Calculated properties

PBEsol on rescaled r2SCAN geometries gives cleavage through a sheet of Si on Ru sites in the (110) plane of RuAl (space group Pm-3m) (1.99 Si per nm² or 1 per 4 primitive cells of the plane, neutral cell, cut between atomic planes 2.11 Å apart, with Ru and Al outermost on both sides) (remark: not checked against measurements; may be of another magnetic state) a change in the rigid work of separation per Si atom (from the pure crystal's) of -1.17 eV, a peak traction (in rigid separation, estimated at r2SCAN's peak opening) of 32.6 GPa and a relative change in the peak traction (from the pure crystal's, estimated at r2SCAN's peak opening) of -6.5 %.